We ran DFT-r2SCAN on Cu1 Ga1 Li2 (P4/nmm, #129) and found that its density is 4.44 g/cm³, its energy relative to competing phases is 15 meV/atom, its cohesive energy per atom is 2.71 eV atom⁻¹ and its N(E_F) is 0.28 per eV per atom.